AgCuGaF6 (C2/c, monoclinic) | r2SCAN shifted to the HSE06 gap | optical absorption edge at 1 μm⁻¹ (direct transitions only): 3.41 eV | calculated optical absorption onset relative to E_g: 0.06 eV | optical absorption edge at 10 μm⁻¹ (direct transitions only): 3.42 eV | direct absorption coefficient at 589 nm: 0.00 per μm | theoretical maximum power conversion efficiency of a 0.5 μm thick solar cell from direct absorption: 1.5 %
Ca2YSe3 (Immm) | r2SCAN+rVV10 | shear modulus: 42.4 GPa | Young's modulus: 104 GPa | Poisson's ratio ν: 0.23 | crystal density: 4.54 g/cc | bulk modulus under hydrostatic loading: 64.3 GPa | Ranganathan–Ostoja-Starzewski anisotropy index: 0.88
AgSe (Cmcm, orthorhombic) | r2SCAN+rVV10 | free-carrier plasma frequency: 3.01 eV | v_F,rms: 5.00 ×10⁵ m/s | electrical resistivity times electron MFP: 27.9 ×10⁻¹⁶ Ω m² | ω_p,min: 1.16 eV | ω_p,max: 3.68 eV | ρλ product along the best axis: 18.1 ×10⁻¹⁶ Ω m²
MgZn2V3O8 (C2/m, monoclinic) | r2SCAN+U | mean Mg Bader volume: 4.4 Å³ | mean Zn Bader volume: 10.6 Å³ | mean V Bader volume: 7.4 Å³ | mean O Bader volume: 12.4 Å³